Simulation summary

reaction TiI4* + SiH3* → TiI3* + SiH3I* on Si-terminated C49-TiSi2(021) (axes a < c < b) by rev-vdW-DF2 (remark: the surface itself rearranges; further bonds break past the saddle) → stretched Ti-I bond length in the TS geometry (bond breaking) 3.55 Å, d(I–Si) at the transition state for the incipient bond 2.77 Å, rigid-slab imaginary frequency at the first-order saddle point, given as a positive number 41 cm^-1, q_Bader(ads) at the TS -0.72 e, zero-point energy correction to the forward activation energy -0.05 eV